First-principles data

Crystal; System; Theory; Remark; Result
amorphous HfO2 with 6.7×10¹⁴ OH/cm²; "reaction HfI4 → HfI4* (between the inhibitors) at a full inhibitor layer of (dimethylamino)trimethylsilane (bound by SiMe3(NMe2) + H* → SiC3H9* + C2H7N; 2.5 per nm²), less one molecule per cell,, 1.19 nm² cell, gas at 10 Pa"; transition-state theory on r²SCAN+rVV10; "not checked against measurements; a higher saddle may lie on the way; a lower path may exist; from a constrained structure, not a true saddle; one patch of a glass that a learned potential made; the top may be a constrained point on the way into the layer; with estimated vibrations"; "log10(ν / s⁻¹) of the reaction out of the adsorbed state at 250 °C 12.8; log10[k(250 °C)/s⁻¹] for the adsorbed precursor state reacting 3.2"
bare W(110); "reaction Hf(NMe2)4 → Hf(NMe2)3* + NMe2* (Hf(NMe2)4 = tetrakis(dimethylamido)hafnium) at a full inhibitor layer of 1-hexene (bound by BuCHCH2 → C6H11* + ½ H2; 3.4 per nm²), 1.48 nm² cell, gas at 10 Pa"; transition-state theory on r²SCAN+rVV10; "not checked against measurements; from a constrained structure, not a true saddle; with estimated vibrations"; "log10(ν / s⁻¹) of the reaction out of the adsorbed state at 250 °C 8.2; log10[k(250 °C)/s⁻¹] for the adsorbed precursor state reacting -28.4"
pristine Cu(111); "reaction Ru(tmm)(CO)3 → Ru(CO)3* + tmm* (Ru(tmm)(CO)3 = tricarbonyl(trimethylenemethane)ruthenium) at a full inhibitor layer of 1,2,4-triazole (bound by triazole → C2H2N3* + ½ H2; 5.4 per nm²), 1.48 nm² cell, gas at 10 Pa"; transition-state theory on rev-vdW-DF2//r²SCAN+rVV10; "not checked against measurements; a lower path may exist; from a constrained structure, not a true saddle; the inhibitors move aside, over an unknown barrier; with estimated vibrations"; log10[k(250 °C)/s⁻¹] for the adsorbed precursor state reacting -8.0
β-Si3N4(0001) with 6.0 OH and 6.0 NH per nm², carrying the product of Ru(chd)(CO)3 → Ru(chd)(CO)2* + CO; reaction Ru(chd)(CO)2* + H2 → Ru(chd)(CO)2(H2) (which leaves the surface), 1.50 nm² cell; optB88-vdW//r²SCAN+rVV10; "not checked against measurements; the reference surface relaxed to a lower form; the slab has a lower form"; "barrier height measured from the adsorbed state 0.43 eV; E_TS relative to the separated reactants 0.33 eV; energy change of reaction from isolated reactants to adsorbed products -0.14 eV; reaction energy between isolated reactants and isolated products 0.51 eV; energy required to desorb the gaseous product 0.65 eV"